formula; space group; system; theory; remark; surface energy γ [J/m^2]
Pt8Ni; I4/mmm, No. 139; (100) facet, t_film = 12.3 Å; GGA-PBEsol; -; 2.41
KCoCl3; P63/mmc, No. 194; (10-10) facet, t_film = 11.8 Å; GGA-PBEsol; -; 0.10
Tl2ZrSe3; P21/m, No. 11; (010) facet, t_film = 6.0 Å; PET-OMAD-S (machine-learned potential); -; 0.44
V5Ge; Cmmm, No. 65; (010) facet, t_film = 6.1 Å; r²SCAN; -; 3.26
TiV2WN2; Imm2, No. 44; (100) facet, t_film = 5.9 Å; GGA-PBEsol; -; 2.34
Zr2Ru3PdSi3; Amm2, No. 38; (010) facet, t_film = 16.3 Å; PET-OMAD-S (machine-learned potential); -; 2.48
IrCo2; P-6m2, No. 187; (11-20) facet, t_film = 3.9 Å; HISS; "not the ground state; doubtful: it includes the strain energy of another functional's geometry"; 2.00
NbRhSb; F-43m, No. 216; (110) facet, t_film = 8.7 Å; r²SCAN; -; 1.10